Formula, System, Method, Remark, Enthalpy of mixing from the two-dimensional end members Cr₂Cl₃Br₃ and Cr₂I₃Br₃ of the same structure type [meV/atom]
Cr₂I₂ClBr₃, sheet, DFT (LDA), doubtful: the cell and its end members may not have kept one structure, -0.273
Cr₂ICl₂Br₃, sheet, DFT-HSE06, doubtful: it includes the strain energy of another functional's geometry, -1.195